Computed values

Calculations on Mg4VS5 in I4/m with r²SCAN+rVV10 yield a formation energy per atom of -1.60 eV per atom.